DFT results

## SO3 (space group R-3c)
DFT (r2SCAN) results
bulk modulus: 202 GPa